1. NaMn2GaSe4 in Pmn21: r2SCAN+rVV10 shortest Ga–Se distance 2.39 Å, shortest Mn–Se distance 2.52 Å, shortest Na–Se distance 2.79 Å
2. Hg$_2$SiF$_8$ in C2/m: DFT-r2SCAN shortest Si–F distance 1.69 Å, shortest Hg–F distance 2.27 Å
3. potassium neptunium plutonium selenide K$_3$NpPu$_3$Se$_8$ in R-3m: r2SCAN+rVV10 shortest Np–Se distance 2.84 Å, shortest Pu–Se distance 2.93 Å, shortest K–Se distance 3.30 Å
4. barium calcium platinum boride Ba$_2$CaPt$_7$B$_2$ in R-3m: DFT-r2SCAN shortest Pt–B distance 2.16 Å, nearest-neighbour spacing d(Pt–Pt) 2.76 Å, shortest Ca–Pt distance 3.16 Å, shortest Ba–Pt distance 3.28 Å